{"formula": "Si2ON2", "sg": "Cmc21", "case": "interstitial Au", "xc": "r2SCAN", "remark": "this charge state isn't settled", "QTAIM charge of the Au atom with the defect in the -3 charge state [e]": -0.72}